First-principles data

Crystal; System; Theory; Remark; Result
dielectric stack of HfO2 on nitrided SiO2 on the (001) surface of silicon; model's 10 Si atoms bonded to four O in the amorphous SiO2 on the channel's upper face in a stack; PBEsol on HSE06 geometries; "atoms' shifts narrowly missed their lab check; one small model of the interface; the frozen core made Si's shifts 12% too large in test molecules; includes this model's interface dipole"; "average initial-state Si 2p core-level shift relative to the mean binding energy inside the silicon 1.52 eV; minimum initial-state Si 2p core-level shift relative to the mean line inside the Si 0.98 eV; Si 2p ΔBE_max (initial state, vs. Si-interior mean) 2.04 eV"
SiO2 on 3C-SiC(001); model's 23 Si atoms bonded to two C and two O in the 3C-SiC in a stack; PBEsol on HSE06 geometries; "atoms' shifts narrowly missed their lab check; one small model of the interface; the frozen core made Si's shifts 12% too large in test molecules"; "mean initial-state Si 2p binding-energy shift (relative to the mean line inside the 3C-SiC) 0.38 eV; lowest initial-state Si 2p binding-energy shift (relative to the mean line inside the 3C-SiC) -0.21 eV; highest initial-state Si 2p binding-energy shift (relative to the mean line inside the 3C-SiC) 0.85 eV"